[Mn(CH$_{2}$N$_{5}$)(H$_{2}$O)$_{5}$]⁺(aq), octahedral, sextet, ligand bound by 1 ring N; ligand, in any protonation state: 5-aminotetrazolate by B3LYP-D4/C-PCM with no outer waters → bond length r(O-H) at the H bearing the most positive charge 0.971 angstrom, ZPVE 456.3 kJ mol⁻¹, number of atoms directly bonded to the manganese atom 6
aqueous [NbO(O2)(OH)3(H2O)]²⁻, distorted pentagonal bipyramidal, singlet, ligand bound by 2 O; ligand, in any protonation state: peroxide by B3LYP-D4/C-PCM with no outer waters → bond length r(O-H) at the H bearing the most positive charge 0.970 angstrom, ZPVE 186.0 kJ mol⁻¹, number of atoms directly bonded to the niobium atom 7
aqueous [In(HSO4)(H2O)5]²⁺, octahedral, singlet, ligand bound by 1 sulfuryl O, protonated at sulfuryl O; ligand, in any protonation state: sulfate by B3LYP-D4/C-PCM with no outer waters → bond length r(O-H) at the H bearing the most positive charge 0.975 angstrom, ZPVE 402.6 kJ mol⁻¹, number of atoms directly bonded to the indium atom 6
[WOF$_{2}$(OH)(H$_{2}$O)$_{2}$] species in an aqueous medium, distorted octahedron, spin multiplicity 2 by B3LYP-D4/C-PCM with no outer waters → bond length r(O-H) at the H bearing the most positive charge 0.974 angstrom, ZPVE 183.9 kJ mol⁻¹, number of atoms directly bonded to the tungsten atom 6
aqueous [TaO(C3H7NO2)(OH)3(H2O)], distorted octahedral, singlet, ligand bound by 1 carboxyl O, protonated at amine N; ligand, in any protonation state: L-alaninate by B3LYP-D4/C-PCM with no outer waters → bond length r(O-H) at the H bearing the most positive charge 0.970 angstrom, ZPVE 465.5 kJ mol⁻¹, number of atoms directly bonded to the tantalum atom 6
aqueous [Co(C$_{3}$H$_{10}$N$_{2}$)(H$_{2}$O)$_{4}$]²⁺ ion, octahedral, quartet, ligand bound by 2 amine N; ligand, in any protonation state: 1,3-diaminopropane by B3LYP-D4/C-PCM with no outer waters → bond length r(O-H) at the H bearing the most positive charge 0.971 angstrom, ZPVE 635.1 kJ mol⁻¹, number of atoms directly bonded to the cobalt atom 6
[Sb(C$_{3}$H$_{2}$O$_{4}$)(OH)(H$_{2}$O)] species in an aqueous medium, seesaw, singlet, ligand bound by 2 carboxyl O; ligand, in any protonation state: malonate by B3LYP-D4/C-PCM with no outer waters → bond length r(O-H) at the H bearing the most positive charge 0.973 angstrom, ZPVE 239.7 kJ mol⁻¹, number of atoms directly bonded to the antimony atom 4
[VOCl(OH)(H$_{2}$O)$_{3}$]⁺(aq), distorted octahedral coordination, spin singlet by B3LYP-D4/C-PCM with no outer waters → bond length r(O-H) at the H bearing the most positive charge 0.973 angstrom, ZPVE 246.7 kJ mol⁻¹, number of atoms directly bonded to the vanadium atom 6
aqueous [Ni(C$_{2}$H$_{6}$O$_{2}$)(H$_{2}$O)$_{4}$]²⁺ ion, octahedral, triplet, ligand bound by 2 alcohol OH, protonated at coordinated alcohol O ×2; ligand, in any protonation state: ethylene glycol by B3LYP-D4/C-PCM with no outer waters → bond length r(O-H) at the H bearing the most positive charge 0.972 angstrom, ZPVE 493.1 kJ mol⁻¹, number of atoms directly bonded to the nickel atom 6
aqueous [Hf(HO2)2(OH)2(H2O)2], distorted pentagonal bipyramidal, singlet, ligand bound by 2 O and 1 OH, protonated at O and coordinated O; ligand, in any protonation state: peroxide by B3LYP-D4/C-PCM with no outer waters → bond length r(O-H) at the H bearing the most positive charge 0.972 angstrom, ZPVE 283.3 kJ mol⁻¹, number of atoms directly bonded to the hafnium atom 7
aqueous [Sn(C3H4N2)(H2O)3]²⁺, distorted seesaw, singlet, ligand bound by 1 ring N, protonated at ring N; ligand, in any protonation state: imidazole by B3LYP-D4/C-PCM with no outer waters → bond length r(O-H) at the H bearing the most positive charge 0.974 angstrom, ZPVE 382.9 kJ mol⁻¹, number of atoms directly bonded to the tin atom 4
aqueous [Co(HO2)(OH)(H2O)4], octahedral, quartet, ligand bound by 1 O, protonated at O; ligand, in any protonation state: peroxide by B3LYP-D4/C-PCM with no outer waters → bond length r(O-H) at the H bearing the most positive charge 0.971 angstrom, ZPVE 330.3 kJ mol⁻¹, number of atoms directly bonded to the cobalt atom 6